First-principles data

At the TPSS level, TiCo intermetallic (Pm3̄m, cubic) (remark: not the ground state) shows a N(E) within ~0.2 eV of EF of 0.762 states/eV per atom, a Fermi velocity averaged over the Fermi surface of 3.869 10⁵ m/s and a largest on-site spin moment of 0.997 μ_B.

According to PBEsol, inverse perovskite Sc₃InN (+1% biaxial strain in the (001) plane) has a N(E) within ~0.2 eV of EF of 0.472 states/eV per atom, an elastic strain energy of 2.619 meV per atom and an average in-plane normal stress (+ tensile, − compressive) of 2.495 GPa.

At the vdW-DF2 level, ZrTe₂ (zirconium telluride) (P3̄m1, trigonal) shows a N(E) within ~0.2 eV of EF of 0.184 states/eV per atom and a Fermi velocity averaged over the Fermi surface of 2.960 10⁵ m/s.

According to PBEsol, Ti₃Ir₃GeSi₂ (P6̄2m, hexagonal) (at 12 GPa) has a N(E) within ~0.2 eV of EF of 0.665 states/eV per atom.

According to r²SCAN, Pr₃CdC (praseodymium cadmium carbide) (Pm3̄m, cubic) (on the lattice of Pr3AlC) has a N(E) within ~0.2 eV of EF of 3.026 states/eV per atom, a spin polarization near the Fermi level of 74.84 % and a largest on-site spin moment of 2.104 μ_B.

At the r²SCAN level, TiWRuPt intermetallic (P4mm, tetragonal) shows a N(E) within ~0.2 eV of EF of 0.731 states/eV per atom and a Fermi velocity averaged over the Fermi surface of 3.594 10⁵ m/s.

According to PBE, fluorite-type AuAl₂ (-0.8% uniaxial strain along [001]) has a N(E) within ~0.2 eV of EF of 0.306 states/eV per atom, a Fermi velocity averaged over the Fermi surface of 10.84 10⁵ m/s, an elastic strain energy of 0.224 meV per atom and a uniaxial stress σ (positive in tension) of -0.511 GPa.

At the PBE level, Ce₂CoZrO₆ (cerium cobalt zirconium oxide) (Fm3̄m, cubic) shows a N(E) within ~0.2 eV of EF of 1.472 states/eV per atom, a spin polarization near the Fermi level of 99.99 % and a largest on-site spin moment of 1.137 μ_B.

According to PBE, MoAs (molybdenum arsenide) (I4₁md, tetragonal) has a N(E) within ~0.2 eV of EF of 0.676 states/eV per atom and a Fermi velocity averaged over the Fermi surface of 3.642 10⁵ m/s.

At the rVV10 level, CuSn₂ZnO₄ (copper tin zinc oxide) (P4mm, tetragonal) (at 8 GPa) shows a N(E) within ~0.2 eV of EF of 0.227 states/eV per atom.

According to LDA, TiS₂ (titanium sulfide) (P3̄m1, trigonal) has a N(E) within ~0.2 eV of EF of 0.205 states/eV per atom and a Fermi velocity averaged over the Fermi surface of 3.550 10⁵ m/s.

According to PBEsol, LaPt₃B (lanthanum platinum boride) (P6/mmm, hexagonal) (+1.6% biaxial strain in the (0001) plane, other dimensions held) has a N(E) within ~0.2 eV of EF of 0.510 states/eV per atom, an elastic strain energy of 11.16 meV per atom and an average in-plane normal stress (+ tensile, − compressive) of 6.596 GPa.

According to SCAN, ordered Hf₀.₂₅Ti₀.₇₅Si (Pmmm, orthorhombic) (at 7.5 GPa) has a N(E) within ~0.2 eV of EF of 0.452 states/eV per atom.

According to r²SCAN, a sheet of In6SSe2Te6 has a N(E) within ~0.2 eV of EF of 0.299 states/eV per atom.

According to AM05, LiBiH6 (R-3) (remark: doubtful) has a N(E) within ~0.2 eV of EF of 0.087 states/eV per atom.

At the WC level, Ni₃Cu₂Al₅ intermetallic (P4/mmm, tetragonal) (remark: doubtful: the k-mesh, or the interpolation on it, may be too coarse) shows a N(E) within ~0.2 eV of EF of 0.274 states/eV per atom.

According to PBEsol, TiMoCo (Ima2) (+1.2% biaxial strain in the (100) plane) has a N(E) within ~0.2 eV of EF of 1.060 states/eV per atom, an elastic strain energy of 4.560 meV per atom and an average in-plane normal stress (+ tensile, − compressive) of 4.301 GPa.

At the r²SCAN level, Hf₂GeSiSe₂ (P4̄m2, tetragonal) (on the lattice of Hf2GeSiTe2) (remark: doubtful: it relaxed to a cell whose proportions differ from the given one's by over 8%) shows a N(E) within ~0.2 eV of EF of 0.197 states/eV per atom.

At the PBEsol level, MoRu₄ intermetallic (P6̄m2, hexagonal) (+2% biaxial strain in the (0001) plane, other dimensions held) shows a N(E) within ~0.2 eV of EF of 0.977 states/eV per atom, an elastic strain energy of 24.25 meV per atom and an average in-plane normal stress (+ tensile, − compressive) of 13.71 GPa.

At the LDA level, NbMo3 (Cmmm) shows a N(E) within ~0.2 eV of EF of 0.504 states/eV per atom and a Fermi velocity averaged over the Fermi surface of 7.272 10⁵ m/s.

At the RPBE level, BaNi₂As₂ (barium nickel arsenide) (I4/mmm, tetragonal) (at 20 GPa) shows a N(E) within ~0.2 eV of EF of 0.527 states/eV per atom.

At the revTPSS level, In2SbBi (P4mm) (+1.2% biaxial strain in the (110) plane) (remark: doubtful) shows a N(E) within ~0.2 eV of EF of 0.317 states/eV per atom.

At the PBEsol level, Si2GeSn (R3m) (+1.5% shear strain between [11-20] and [0001]) shows a N(E) within ~0.2 eV of EF of 0.070 states/eV per atom, an elastic strain energy of 0.624 meV per atom and a shearing stress (τ) of 0.563 GPa.

According to PBE, Li₄CaZnSn₂ intermetallic (R3̄m, rhombohedral) has a N(E) within ~0.2 eV of EF of 0.310 states/eV per atom.

At the PBEsol level, AlSb (I-4m2) shows a N(E) within ~0.2 eV of EF of 0.384 states/eV per atom and a Fermi velocity averaged over the Fermi surface of 11.74 10⁵ m/s.

According to LDA, A15 V₃Pb has a N(E) within ~0.2 eV of EF of 1.325 states/eV per atom.

At the rev-vdW-DF2 level, TaMoS3Se (P3m1) shows a N(E) within ~0.2 eV of EF of 0.416 states/eV per atom.

At the PBEsol level, GeSi7 (R3) shows a N(E) within ~0.2 eV of EF of 0.121 states/eV per atom.

At the PBEsol level, Cu3Au-type PtNi₃ shows a N(E) within ~0.2 eV of EF of 1.580 states/eV per atom, a spin polarization near the Fermi level of -67.75 % and a largest on-site spin moment of 0.752 μ_B.

According to r²SCAN, MoAl2 (Cmmm) has a N(E) within ~0.2 eV of EF of 0.675 states/eV per atom.

At the r²SCAN level, InGaAsBi (Cm, monoclinic) (remark: doubtful) shows a N(E) within ~0.2 eV of EF of 0.038 states/eV per atom.

According to PBE+D3(BJ), NbPBr (P3m1, trigonal) (on the lattice of NbAsBr) has a N(E) within ~0.2 eV of EF of 1.005 states/eV per atom and a Fermi velocity averaged over the Fermi surface of 2.521 10⁵ m/s.